First-principles data

- zinc-blende GaP (No. 216), O-for-P substitution, charge -1, no free-carrier scattering, 1e20 defects/cm³, 300 K, relaxation-time approximation: PBEsol (partly with r2SCAN force constants) + T-matrix and Boltzmann transport (remark: the same calculation in r2SCAN missed its lab check on dopants that give free carriers; the defect's scattering is probably a little low; from a small supercell, whose images affect the defect strongly) phonon frequency at 50% cumulative lattice thermal conductivity 1.6 THz, phonon mean free path ℓ at which the normalised accumulated κ is 50% 480 nm